Calculated properties

Formula & System & Theory & Remark & Result \\
\hline
neutral C atom interacting with a neutral Ba atom in vacuum & lowest electronic state found, head-on collision, by centre-of-mass energy & scalar-relativistic CCSD(T) & not checked against measurements & distance of closest approach r$_{0}$ at E = 1000 eV 0.4406 Å; distance of closest approach r$_{0}$ at E = 3000 eV 0.2795 Å \\
neutral F atom interacting with a neutral Ca atom in vacuum & lowest electronic state found, head-on collision, by centre-of-mass energy & scalar-relativistic PBE0 & not checked against measurements & distance of closest approach r$_{0}$ at E = 1000 eV 0.3715 Å; distance of closest approach r$_{0}$ at E = 3000 eV 0.2277 Å \\
neutral Se atom interacting with a neutral Br atom in vacuum & lowest electronic state found, head-on collision, by centre-of-mass energy & scalar-relativistic PBE0 & not checked against measurements & distance of closest approach r$_{0}$ at E = 1000 eV 0.612 Å; distance of closest approach r$_{0}$ at E = 3000 eV 0.427 Å \\
neutral Zr atom interacting with a neutral Sn atom in vacuum & lowest electronic state found, head-on collision, by centre-of-mass energy & scalar-relativistic PBE0 & not checked against measurements & distance of closest approach r$_{0}$ at E = 1 eV 2.074 Å; distance of closest approach r$_{0}$ at E = 3 eV 1.970 Å; distance of closest approach r$_{0}$ at E = 10 eV 1.769 Å; distance of closest approach r$_{0}$ at E = 30 eV 1.515 Å; distance of closest approach r$_{0}$ at E = 100 eV 1.211 Å; distance of closest approach r$_{0}$ at E = 300 eV 0.942 Å \\
neutral Al atom interacting with a neutral Cd atom in vacuum & lowest electronic state found, head-on collision, by centre-of-mass energy & scalar-relativistic ωB97M-V & not checked against measurements & distance of closest approach r$_{0}$ at E = 1000 eV 0.528 Å; distance of closest approach r$_{0}$ at E = 3000 eV 0.3574 Å \\
neutral Y atom interacting with a neutral Hf atom in vacuum & lowest electronic state found, head-on collision, by centre-of-mass energy & scalar-relativistic LDA & not checked against measurements & distance of closest approach r$_{0}$ at E = 300 eV 0.931 Å; distance of closest approach r$_{0}$ at E = 1000 eV 0.691 Å; distance of closest approach r$_{0}$ at E = 3000 eV 0.512 Å \\
neutral Te atom interacting with a neutral Pb atom in vacuum & lowest electronic state found, head-on collision, by centre-of-mass energy & scalar-relativistic LDA & not checked against measurements; lacks spin-orbit coupling, which matters here & distance of closest approach r$_{0}$ at E = 1 eV 1.980 Å; distance of closest approach r$_{0}$ at E = 3 eV 1.919 Å; distance of closest approach r$_{0}$ at E = 10 eV 1.777 Å; distance of closest approach r$_{0}$ at E = 30 eV 1.568 Å; distance of closest approach r$_{0}$ at E = 100 eV 1.294 Å \\
an isolated pair of neutral Ta and Pt atoms & lowest electronic state found, head-on collision, by centre-of-mass energy & scalar-relativistic PBE0 & not checked against measurements & distance of closest approach r$_{0}$ at E = 300 eV 0.993 Å; distance of closest approach r$_{0}$ at E = 1000 eV 0.765 Å; distance of closest approach r$_{0}$ at E = 3000 eV 0.582 Å \\